DFT results

## K3MoS4 (I-43m)
vdW-DF-cx results
remark: doubtful: it includes the strain energy of another functional's geometry
E_f: -1.19 eV per atom